Calculated properties

Task: estimate the RPBE on r²SCAN geometries result for the recoil ejection of F from the surface of surface obtained by adding 9.4 F atoms per nm² to bare Al(100) (1.27 nm² slab at 0 K, outermost F launched along the outward normal, 1 bond to substrate Al) (remark: the same calculation in r2SCAN missed its lab check on differences between elements' cohesive energies).
Answer: rigid dissociation energy for loss of neutral F (no atoms relaxed) 6.85 eV

Q: What does r²SCAN give for I trapped at a vacancy of Ti in TiC [Fm-3m] (I next to 6 C) (remark: rough, from a coarse k-mesh)?
A: The V$_{rel}$ is 7.6 Å3.

Q: What does LDA on r²SCAN+rVV10 geometries give for a free-standing (101) film of 6 cation layers cut from tetragonal (P42/nmc) ZrO2 (indexed on a 3.6 × 3.6 × 5.2 Å cell, with 2 H2O taken up on each face, doped with 1 Sr for Zr and 1 O vacancy per 45 Å² cell, dopants in the second cation layer) (remark: the same calculation in r2SCAN+rVV10 missed its lab check; includes a lasting rearrangement of the host; includes a rearrangement of a face with the dopants in the middle)?
A: The segregation energy relative to the film centre, negative if favourable is -0.824 eV per Sr.

Task: estimate the DD-r²SCAN result for the $\mathrm{Mg_{Si}}$–$\mathrm{V_{Si}}$ complex in 4H-SiC [P6$_3$mc, hexagonal] (Si(k) and Si(k) sites, total magnetization 0 μ_B (q = 0) and 1 μ_B (q = -1), metastable structure at q = 0) (remark: the same atoms are lower as another defect; may be a broken-symmetry spin state; such values missed their lab check).
Answer: full width at half maximum of the emission band at 0 K for electron capture at charge 0 0.41 eV and emission FWHM at 0 K for hole capture in charge state -1 0.33 eV

Task: estimate the RPBE result for grain-boundary diffusion of W along the (11$\bar{2}$2)[1$\bar{1}$00] symmetric tilt boundary of hcp Ru (remark: the same calculation in r2SCAN missed its lab check).
Answer: Arrhenius activation energy for diffusion along [1$\bar{1}$00], including any point-defect formation term 3.97 eV, Arrhenius activation energy for diffusion along [11$\bar{2}$$\bar{3}$], including any point-defect formation term 3.40 eV, activation energy difference relative to bulk diffusion, along the easiest direction -1.50 eV and lowest grain-boundary diffusion activation energy relative to bulk, including the segregation energy -1.65 eV

Q: What does r²SCAN+rVV10 give for a loss peak (mostly the O-H stretch of weakly hydrogen-bonded OH bonded to B) in the infrared difference spectrum (after less before, reacting groups only, field normal to the surface, 20 cm-1 line width) of the step B-O-H* + Hf(NMe2)4 → B-O-Hf(NMe2)3* + HNMe2 (earlier: BCl3 binds at O-H and loses Cl as HCl, then H2O replaces the grafted group's Cl with OH, releasing HCl (twice)) on α-cristobalite SiO2(101) with 4.9 single silanols per nm² (1.6 nm² cell) (remark: such values missed their lab check in r2SCAN+rVV10; the product may have lower forms)?
A: The harmonic frequency ω is 3730 cm^-1.

Q: What does r²SCAN give for a Ga atom (bonded to 4 O; 3.84 Å from the defect) at interstitial H (charge -1; as H on metal; nearest metals Ga at 1.6 Å, Ga at 2.1 Å, Ga at 2.5 Å, Ga at 3.0 Å and Ga at 3.7 Å) in amorphous Ga-Zn oxide (Ga:Zn = 5:1) (remark: such values missed their lab check; a learned potential made the glass; usually not the lowest form at this charge; includes a lasting rearrangement of the glass)?
A: The quadrupole interaction constant C_Q of the ⁷¹Ga nucleus is 8.0 MHz and the quadrupolar asymmetry parameter η$_Q$ is 0.87.

Task: estimate the LC-ωPBE-D3(BJ)/SMD//B3LYP-D4 result for Si-N bond scission by aqueous HF in SiF$_3$-N(SiH$_3$)$_2$ (a model cluster for Si3N4) (with 4 extra explicit water molecules and 1 M etchant, via an associative route) (remark: this method missed its lab check).
Answer: ΔG$_{RC}$ relative to isolated reactants (T = 25 °C) 36.0 kJ mol⁻¹, Gibbs energy change from the separated reactants to the first intermediate (adduct) at 25 °C -2.9 kJ mol⁻¹, ΔG of TS2 vs. separated reactants (H transfer, 25 °C) 18.2 kJ mol⁻¹, Gibbs free energy of the second intermediate (adduct) relative to the separated reactants at 25 °C 9.6 kJ mol⁻¹, free energy of the Si–O bond-forming transition state TS3 relative to the isolated reactants at 25 °C 22.7 kJ mol⁻¹ and G(INT3, adduct) − G(separated reactants) at 25 °C -30.7 kJ mol⁻¹